The nickel interstitial (Ni_i) in zinc-blende SiGe (#216) (an ordered alloy, charge 0, atom: Ge with 4 Si at 2.39 to 2.46 Å and 1 Ni at 2.44 Å, 2.4 Å from the defect) was studied in r2SCAN ΔSCF (remark: such values missed their lab check; one k-point can split like atoms by about 0.3 eV), where its ΔBE(Ge 2p) vs. defect-free bulk equals -0.03 eV, its initial-state term of ΔEB(Ge 2p) (defective minus perfect crystal) equals 0.01 eV and its final-state relaxation contribution to the Ge 2p BE shift from the perfect-lattice value equals -0.04 eV. adsorbed SiF3I on Si–Ti-terminated C54-TiSi2(131) (lattice constants ordered a < b < c) was studied in detailed balance with unit sticking on optB88-vdW//rev-vdW-DF2 (remark: the same calculation in rev-vdW-DF2 missed its lab check on binding energies), where its log10 of the thermal desorption rate constant k_des in s⁻¹ at 200 °C equals 6.7, its log10 of the thermal desorption rate constant k_des in s⁻¹ at 300 °C equals 8.3 and its log10 of the thermal desorption rate constant k_des in s⁻¹ at 400 °C equals 9.4.